Calculations on N-doped amorphous In-Zn-O (one N_O, In:Zn = 1:3) (at the oxygen position bound to zinc at 1.95, 1.99 and 2.04 Å and to indium at 2.08 Å before defect formation) with r²SCAN (remark: a learned potential made the glass; not checked against measurements, and a related check on crystals missed; a single hole may be bound too weakly; one site in one model; may include the glass's own relaxation) yield a trap depth E_c − E_t (1+/0) of 0.40 eV, a trap depth E_c − E_t (0/1-) of 0.33 eV, a trap level E_t − E_v (1+/0) of 0.56 eV and a trap level E_t − E_v (0/1-) of 0.64 eV.
Calculations on RuAl(3 0 1) surface (Pm-3m) (unreconstructed, vicinal to Al-ended (100), second lowest-energy edge termination in PBEsol at midway chemical potentials, whose least coordinated atom is Al with 8 neighbours, with 0.5 fewer Al atoms per period than the crystal and its terraces would have) with LDA on rescaled PBEsol geometries (remark: not checked against measurements) yield a surface energy γ (chemical potentials midway between the pure elements' limits) of 2.02 J/m^2.
Calculations on Cu(3 3 1) surface (Fm-3m) (non-reconstructed, misoriented from the (111) plane) with LDA on rescaled PBEsol geometries (remark: not checked against measurements) yield a surface energy γ of 2.04 J/m^2. Measurements on Cu (Fm-3m) find a mean surface energy of 1.6 J/m² (just below melting point, approximate).
With optB88-vdW//rev-vdW-DF2, we obtain for the reaction CH3CO* + O* → CH2CO* + OH* on Ru(10-15) (remark: the same calculation in rev-vdW-DF2 missed its lab check) a ΔE‡ from the separately adsorbed reactants of 1.28 eV.
With HSE06, we obtain for HfO2 (polar orthorhombic, No. 29) doped with Ca and Nb on 3.12% and 6.25% of the cation sites respectively (stress-free, Hf29Nb2CaO64 SQS supercell, one configuration) (remark: not checked against measurements) a calculated band-gap energy (counting any defect levels) of 4.72 eV.
Calculations on aqueous [SbF2(OH)4]⁻ (octahedral, singlet) with ωB97M-V/SMD//B3LYP-D4 with no outer waters yield a WBI(Sb–F) of 0.45, a lowest Wiberg index between antimony and a hydroxo ligand of 0.59 and a highest WBI among the Sb–OH bonds of 0.61.
With LAK, we obtain for WAlB (Cmcm) (r2SCAN structure, axes c < a < b) a ballistic-limit conductance per cross-sectional area, current crossing the (111) plane of 0.370 ×10¹⁵ S/m².
With r²SCAN on HSE06 geometries, we obtain for the point defect Os_i in Si-I (charge 0, spin 1, about Td symmetry, nucleus: Os with 10 Si at 2.45 to 2.72 Å, part of the defect and with the most spin) a spin density integrated over the atom's Voronoi cell of 0.745 electrons.
With transition-state theory on HSE06-D3(BJ)//r²SCAN+rVV10, we obtain for MoCl5 adsorbed on a full inhibitor layer of pyrrole (bound by pyrrole + OH* → C4H4N* + H2O; 2.7 per nm²) on amorphous Al2O3 surface with an OH density of 7.2 nm⁻² (surface cell area 1.11 nm²) (remark: not checked against measurements; one patch of a glass that a learned potential made; the slab has a lower form; with estimated vibrations) an activation energy of non-dissociative desorption at 400 °C (Arrhenius) of 1.62 eV, a lg(k_des/s⁻¹), molecular desorption, T = 250 °C of 3.8, a lg(k_des/s⁻¹), molecular desorption, T = 400 °C of 7.3 and a lg(k_des/s⁻¹), molecular desorption, T = 550 °C of 9.5.
With r²SCAN+rVV10, we obtain for the removal of one surface atom as SiF4(g) on SiO2 (amorphous, OH-terminated, rearranged) with F substituted for OH at an areal density of 4.1 nm⁻² (1.45 nm² supercell) (remark: not checked against measurements; a rebuilt layer, which a real surface needn't reach; an upper bound; one patch of a glass that a learned potential made) a ΔE_removal at the most favorable site found, with any ligands drawn from the surface of 8.70 eV.
Calculations on the N site occupied by O in a stack of amorphous Al2O3 between two TiN(001) contacts with an extra 5.2 O per nm² (4.3 angstrom beneath interface no. 1 within the electrode, bonding partners 6 Ti, 8.6×10¹³ per square centimetre) with r²SCAN (remark: one site in one model) yield a d_min of the O atom (bond to Ti) of 2.17 Å and a Bader charge of the O atom of -1.47 e.
With r²SCAN-D4//ωB97X-D3(BJ), we obtain for the gas-phase dissociative ionization e⁻ + SbH2(SMe) → SbH(SMe)⁺ + H + 2 e⁻ (remark: not checked against measurements) a thermodynamic threshold energy at 0 K of 10.01 eV.
Calculations on gaseous PO2 (name: phosphorus dioxide) with binary-encounter-Bethe (BEB) theory on Hartree-Fock orbitals with an ωB97M-V threshold (remark: not checked against measurements) yield a total electron-impact ionization cross section at 12 eV of 0.0121 Å², a total electron-impact ionization cross section at 15 eV of 0.172 Å², a total electron-impact ionization cross section at 20 eV of 1.01 Å², a total electron-impact ionization cross section at 30 eV of 2.66 Å², a total electron-impact ionization cross section at 50 eV of 4.27 Å² and a total electron-impact ionization cross section at 70 eV of 4.84 Å².
Calculations on adsorbed BF + adsorbed H → adsorbed HF + adsorbed B over Rh(111) with harmonic transition-state theory on rev-vdW-DF2 (remark: this method missed its lab check on barriers) yield a log10 of the site-normalized forward rate constant in s⁻¹ at unit coverages, 200 °C of -12.6, a log10 of the site-normalized forward rate constant in s⁻¹ at unit coverages, 300 °C of -8.0, a log10 of the site-normalized forward rate constant in s⁻¹ at unit coverages, 400 °C of -4.8 and a log10 of the backward rate constant in site⁻¹ s⁻¹ at 300 °C and unit coverages of 10.1.
Calculations on an isolated neutral Re–Pb atom pair (state: lowest found, ratio: interaction energy / unscreened nuclear repulsion energy) with scalar-relativistic r²SCAN (remark: not checked against measurements; lacks spin-orbit coupling, which matters here) yield a V(r)/[Z₁Z₂e²/(4πε₀r)] at a separation of 2 Å of 6e-05, a V(r)/[Z₁Z₂e²/(4πε₀r)] at a separation of 2.2 Å of -2.15e-05 and a V(r)/[Z₁Z₂e²/(4πε₀r)] at a separation of 2.4 Å of -5.84e-05.
With PBEsol on r²SCAN geometries, we obtain for Ru interstitial in a-TiB2 (largest-void insertion with ionic relaxation, mean of the per-site values) (remark: not checked against measurements; a learned potential made the glass; the glass settled further at some sites) a heat of solution relative to bulk Ru of -1.16 eV.
Calculations on the As_C–Va_C complex in cubic diamond (C) (charge 0, spin 1/2, about C2h symmetry, nucleus: C with 4 C at 1.54 to 1.56 Å, 1.54 Å from the atom with the most spin, mean of 4 alike) with DD-PBE0 on HSE06 geometries yield a ¹³C isotropic hyperfine parameter a_iso of -5.37 MHz, a ¹³C anisotropic hyperfine parameter b (A∥ = a + 2b) of 0.71 MHz and a spin density integrated over the atom's Voronoi cell of 0.001 electrons.
With RPBE//r²SCAN+rVV10, we obtain for the reaction N-Hf(NH2)(NEtMe)2* + NH3 → N-Hf(NH2)2(NEtMe)* + HNEtMe (co-reactant's ligand exchange; following N-H* + Hf(NEtMe)4 → N-Hf(NEtMe)3* + HNEtMe and then N-Hf(NEtMe)3* + NH3 → N-Hf(NH2)(NEtMe)2* + HNEtMe; the grafted Hf is bonded to one NH and one NH2 of the surface) on β-phase Si3N4(0001) with surface group densities of 6.0 nm⁻² (NH2) and 6.0 nm⁻² (NH) (1.50 nm² supercell) (remark: r2SCAN+rVV10 missed its lab check on barriers) an E_a from the adsorbed state of 0.49 eV, an apparent barrier referenced to separated reactants of 0.43 eV, a barrier for the back reaction of the adsorbed products of 0.34 eV and an overall energy barrier including desorption (largest rise from any state to a later one) of 0.49 eV.
With r²SCAN+rVV10, we obtain for bis(ethylcyclopentadienyl)ruthenium adsorbed on a full inhibitor layer of acetic acid (bound by AcOH + OH* → C2H3O2* + H2O; 4.5 per nm²), less one molecule per cell, on hydroxylated m-ZrO2(-111) with 4.5 bridging OH/nm² (surface cell area 1.33 nm²) (remark: not checked against measurements) an adsorption energy for molecular (undissociated) adsorption, negative if favourable of -1.14 eV.
With r²SCAN, we obtain for Fe on Ga's site next to interstitial N in wurtzite GaN (P63mc) (charge -1, Cs symmetry, local vibrational mode: the highest of 3, mainly a stretch of N-N) a proportion of the vibrational mode's kinetic energy localised on the nitrogen of the defect of 0.49, a fractional contribution to the kinetic energy of the mode from one nitrogen atom located 1.40 Å from the defect nitrogen of 0.49 and an angle between the c axis and the displacement of the defect N atom of 84 deg.
Calculations on CH2C(O)CHC(CH2)O(ads) → CH2CCHC(CH2)O(ads) + O(ads) on NiSi(010) (Ni/Si termination, b < a < c) with RPBE//rev-vdW-DF2 (remark: not checked against measurements) yield a reaction energy for separately adsorbed reactants and products of -0.63 eV.
Calculations on the gas-phase dissociative ionization e⁻ + Ni(CO)2(CNMe) → Ni(CO)2 + CNMe⁺ + 2 e⁻ (CNMe: methyl isocyanide) with ωB97M-V//ωB97X-D3(BJ) (remark: not checked against measurements) yield a thermodynamic threshold energy at 0 K of 12.87 eV.
With r²SCAN+rVV10, we obtain for the etch step (*Si)SiF3 + HF(g) + H2O(g) → *SiH + H2O(g) + SiF4(g) (HF breaking the last Si-Si back bond, with H2O as the proton's relay; once the site has reacted with 2 HF) on Si0.5Ge0.5(100)-(2×1), with one H on each dimer atom (at the Si that starts bonded to F at 1.58, F at 1.59, F at 1.59 and Si at 2.33 Å, whose 2.33 Å bond breaks, 1.22 nm² cell) (remark: one random arrangement of the alloy; the saddle covers only a later part of the step) a lower bound for the imaginary wavenumber at the transition state of 833 cm-1.
Calculations on interstitial B segregated to the NiAl(110)/WC-structured TaN(0001) interface with Ta termination of the TaN (A = 1.51 nm² per solute, coincidence lattice of 13:20 surface meshes, azimuthal rotation 16.1°, TaN strained by 1.5% and -0.6%) with r²SCAN (remark: not checked against measurements; an idealized interface, with no sites tried inside the TaN; the host has moments that may be an artifact; the conductor would break within itself first) yield a surface segregation energy of an interstitial solute from bulk NiAl onto the TaN fracture surface (< 0 when bound) of -3.16 eV.